ordered Ba<sub>0.5</sub>Sr<sub>0.5</sub> in P6<sub>3</sub>/mmc by r2SCAN+SOC => DOS near E<sub>F</sub> (about ±0.2 eV) 1.319 states/eV per atom
AlAsGaSb in Pmc2<sub>1</sub> by r2SCAN => average electron effective mass 0.09 m₀
Li3TaS3Te in R3m by PBEsol => C<sub>13</sub> 8.25 GPa, C<sub>33</sub> 14.32 GPa, C<sub>44</sub> 9.65 GPa, Hill-averaged Poisson ratio 0.266, polycrystalline longitudinal sound velocity 2.473 km s⁻¹, isotropic aggregate V<sub>S</sub> 1.395 km s⁻¹
GeBiTe2Se in C2, +1% biaxial strain in the (001) plane by LDA => E<sub>strain</sub> 1.250 meV per atom, average of the two in-plane principal stresses (tension taken as positive) 0.677 GPa
Sc6Ni2PdZn3 in Cmmm by vdW-DF-cx => DOS near E<sub>F</sub> (about ±0.4 eV) 0.719 states/eV per atom
BrClI<sub>2</sub>Rb<sub>2</sub> in P-1, 2 + 2 superlattice by PBEsol => Debye temperature derived from elastic moduli 101.5 K
Sr2AuO2Br in R-3m, on the lattice of Sr2AuO2Cl by HSE06 => calculated electronic band gap 3.6 eV
Sr2Rh3Mg in R-3m by r2SCAN (remark: doubtful: the average over energy may be far from the value at the Fermi level itself, and can even change the other way) => DOS near E<sub>F</sub> (about ±0.4 eV) 0.828 states/eV per atom